compound  space group  system  method  remark  result
Al$_{2}$O$_{3}$ (amorphous, 7.2 surface OH per nm²)  -  surface Al atom (bonded to 4 O, and to O of the adsorbate; 1.8 Å below the adsorbate-free surface's top heavy atom) beside intact adsorbed Hf(OiPr)4, surface coverage 0.45 nm⁻²  PBEsol ΔSCF on r2SCAN+rVV10 geometries  its lab check passed, but had no case like this; one small patch, and a learned potential made the glass; the surface is metastable, as it has a lower form; its calibration, in a metal, may not carry over  core-level Al 2p3/2 binding energy (from the vacuum level of the adsorbate-free surface, calibrated to one measured line) 79.21 eV
aluminum-doped Hf$_{0.5}$Zr$_{0.5}$O$_{2}$, antipolar orthorhombic phase (Pbca), 12.5% of cation sites doped, 3.12% of oxygen sites vacant as compensation  -  epitaxial constraint: polar phase (111), biaxial strain -2%, orientation of lowest energy for this phase, 1 SQS, Hf$_{14}$Zr$_{14}$Al$_{4}$O$_{62}$  r2SCAN+rVV10  -  effective coordination number of O 3.2; mean bond length of O 2.085 Å
Si(111), with one H on each top Si atom  -  etch step (*Si)3Si(CH3) + H2O(g) → (*Si)2Si(CH3)(OH) + *SiH (H2O breaking the Si-Si back bond), 1.15 nm² cell  HSE06-D3(BJ)//r2SCAN+rVV10  not checked against measurements  adsorption energy before reaction (negative if bound) -0.13 eV; reaction energy (from the separated reactants to the product) 0.41 eV
gas-phase dissociation VCl3(NEt2) → VCl2(NEt2) + Cl  -  -  r2SCAN-D4//ωB97X-D3(BJ)  not checked against measurements; a structure keeps a stray imaginary mode  bond dissociation energy at 0 K 3.74 eV
Si$_{2}$N$_{2}$O (disilicon dinitride oxide)  Cmc2$_{1}$  scandium substitutional on silicon, global-minimum configuration found for each charge state  HSE06 hybrid DFT  the supercell may bias an open shell's anisotropy; not checked against measurements  lowest principal value of the elastic dipole (positive if it expands the crystal) (charge 0) 3.4 eV; middle principal value of the elastic dipole (positive if it expands the crystal) (charge 0) 14.9 eV; highest principal value of the elastic dipole (positive if it expands the crystal) (charge 0) 17.2 eV
amorphous Ga-Zn mixed oxide with a molar Ga-to-Zn ratio of 1:1  -  Zn atom (bonded to 4 O; 2.68 Å from the defect) at interstitial H (charge +1; as a hydroxyl; nearest metals Zn at 2.4 Å, Zn at 2.4 Å, Zn at 2.4 Å, Zn at 2.7 Å and Ga at 2.7 Å)  LAK on r2SCAN geometries  such values missed their lab check; a learned potential made the glass  quadrupole coupling C_Q of ⁶⁷Zn -27.9 MHz
one excess Mo atom in hydrogenated a-SiCN at 21 at.% H  -  defect charge +4, E$_{F}$ at mid-gap, mean over cells (lowest-energy site in each)  PBEsol on r2SCAN geometries  not checked against measurements; the glass is a bond-switching model; the guest binds to a flaw of the glass in some cells; the glass settled further in some cells  solution energy (against bulk Mo) 7.01 eV; solution energy (against a free Mo atom) -0.11 eV
an O vacancy near the interface of Al2SiO5 on GaN(0001)  -  1.5 Å into the amorphous Al2SiO5 from interface 2, the N face, (000-1), of GaN against Al2SiO5, at a site bonded to 2 Al + 1 Si  r2SCAN meta-GGA  one site in one model; one charge is only metastable; the defect moves or rebonds away from this site; its rebonding leaves an atom further out short of a bond; a lower structure may be missing; the same calculation in HSE06 missed its lab check  transition level above valence band of GaN (+2/+1) 3.81 eV; transition level above valence band of GaN (+2/0) 2.70 eV
wurtzite gallium mononitride  P6$_{3}$mc  indium substitutional on gallium paired with a native nitrogen interstitial, total spin moment of 2 μB in the +1 charge state and 1 μB in the 0 charge state, with a metastable structure in the 0 charge state  DD-r2SCAN  the pair isn't bound at some charges; such values missed their lab check  vertical emission energy if radiative (electron capture at charge +1) 0.51 eV; vertical photoionization energy (electron release from charge 0) 2.57 eV; vertical emission energy if radiative (hole capture at charge 0) 1.12 eV; vertical photoionization energy (hole release from charge +1) 3.18 eV
reaction Sc(MeCp)3* → Sc(MeCp)2* + (MeCp)* on Al/Sc-terminated Al3Sc(111) precovered with 15.3 Al per nm²  -  supercell area of 2.03 nm²  optB88-vdW//rev-vdW-DF2  the same calculation in rev-vdW-DF2 missed its lab check on clean surfaces' barriers; the barrier may be too high, as the path starts above the reactants' lowest state; only an estimate, as no saddle converged  energy of the transition state relative to the gas-phase reactant -0.41 eV
4H-carborundum  P6$_{3}$mc  chlorine substitutional on carbon paired with a scandium substitutional on silicon, polytype 4H, defect charge -1, local symmetry C1  HSE06 at r2SCAN's lattice  -  bond length Cl-Si (the shortest at the defect) 2.151 Å
ZrN (zirconium(III) nitride)  Fm$\bar{3}$m  tensile loading in the [111] direction, uniaxial stress state  r2SCAN meta-GGA  this method missed its lab check; in r2SCAN an instability sets in before the peak  ideal tensile strength (first peak of the true stress) 94.1 GPa; ratio of the ideal strength to the Young's modulus 0.288
decomposition of surface-bound HCHO to surface-bound HCO and H on Mo(110) with 1.8 coadsorbed CH$_{2}$CHCHCH$_{2}$ per nm²  -  supercell area of 1.12 nm²  harmonic transition-state theory on optB88-vdW//rev-vdW-DF2  the same calculation in rev-vdW-DF2 missed its lab check on clean surfaces' barriers; the layer has a lower arrangement that the search missed  log10 of the forward rate constant in s⁻¹ (200 °C) 9.7; log10 of the forward rate constant in s⁻¹ (300 °C) 10.3; log10 of the forward rate constant in s⁻¹ (400 °C) 10.8; log10 of the backward rate constant in s⁻¹ (300 °C, per site at unit coverages) 4.9
TiSi2  Cmcm  Ag on Ti's site, rich limits set by the pure elements or spontaneous vacancies, ignoring other compounds  r2SCAN meta-GGA  not checked against measurements  solution energy (Ti-rich, Ag from bulk Ag) 4.54 eV; solution energy (Si-rich, Ag from bulk Ag) 3.13 eV
H in a subsurface interstice of ferromagnetic Ni(100)  -  H in its lowest-energy position at 2.15–4.3 Å depth, 1.8 atoms nm⁻²  RPBE on rescaled rev-vdW-DF2 geometries  the same calculation in rev-vdW-DF2 missed its lab check on pure metals  energy relative to H on the surface 0.55 eV
reaction Ru(cymene)(chd)* → Ru(cyclo[CH2CHCHCHCHCH])(cymene)* + H* on Ru(0001) precovered with 5.7 CO per nm²  -  1.59 nm² cell, chd: 1,3-cyclohexadiene, cymene: p-cymene  harmonic transition-state theory on optB88-vdW//rev-vdW-DF2  the same calculation in rev-vdW-DF2 missed its lab check on clean surfaces' barriers; any barrier to entering the layer is left out; may be too fast, as any rise to the separated fragments isn't counted  log10 of the reaction probability per collision from the gas (300 °C, if the layer doesn't block it) 0.0